When (111) cleavage through a layer of substitutional Cr on Cu sites in cubic Cu (space group Fm-3m) (1 Cr per 4 primitive in-plane unit cells (planar density 4.52 × 10¹⁴ cm⁻²), electrically neutral cell, fracture plane between layers initially 2.06 Å apart) is calculated with DFT-r2SCAN, the traction (at a rigid opening of 2.2 Å) is 4.14 GPa.